Computed values

the Co-Ni-Cu compound Co$_2$NiCu (space group R$\bar{3}$m, no. 166) was studied in r2SCAN meta-GGA, where its site moments (Co) equals 1.96 μB and its site moments (Ni) equals 0.74 μB.

FeMn$_3$O$_{24}$P$_6$ (space group R3, no. 146) was studied in r2SCAN+U, where its plasma frequency equals 0.51 eV, its rms Fermi velocity equals 0.52 ×10⁵ m/s, its resistivity times mean free path equals 106 ×10⁻¹⁶ Ω m², its lowest plasma frequency equals 0.45 eV, its highest plasma frequency equals 0.63 eV and its resistivity times mean free path along best axis equals 74.7 ×10⁻¹⁶ Ω m².

the Sc-Pd compound ScPd$_5$ (space group Cmmm, no. 65) was studied in r2SCAN meta-GGA, where its states at the Fermi level per eV per atom of its element (Sc 3d) equals 0.19 and its states at the Fermi level per eV per atom of its element (Pd 4d) equals 0.64.

ZrTi$_2$InB (zirconium titanium indium boride) (space group P4/mmm, no. 123) was studied in r2SCAN meta-GGA, where its volume equals 17.6 Å³ per atom.

CrTiTe$_4$ (chromium titanium telluride) (space group P2/m, no. 10) was studied in HSE06 hybrid DFT, where its calculated band gap equals 0.00 eV.

Within r2SCAN meta-GGA, HNpO (space group R$\bar{3}$m, no. 166) is found to have an energy of formation of -2.21 eV per atom.

Within r2SCAN+rVV10, C$_{13}$H$_{20}$BrNO$_4$ (space group P$\bar{1}$, no. 2) is found to have a field gradient Vzz (N) of -8.15 ×10²¹ V/m², a field gradient's asymmetry (N) of 0.14, a quadrupole coupling size (N) of 4.03 MHz, a highest NQR line (N) of 3.16 MHz, a field gradient Vzz (Br) of 67.8 ×10²¹ V/m² and a field gradient's asymmetry (Br) of 0.02.

Within r2SCAN+rVV10, C$_6$H$_{16}$Cl$_2$N$_2$Pd (space group Cc, no. 9) is found to have an elastic constant (C44) of 8.2 GPa, an elastic constant (C55) of 10.3 GPa, an elastic constant (C66) of 6.2 GPa, an elastic constant (C15) of 0.3 GPa, an elastic constant (C25) of -4.3 GPa and an elastic constant (C35) of 0.1 GPa.